{"formula": "GaMe3 adsorbed on Ge(110), with one H on each top Ge atom", "case": "not dissociated, surface concentration 0.74E14 cm-2", "xc": "r²SCAN+rVV10", "shortest bond from adsorbate Ga to surface H [Å]": 2.20}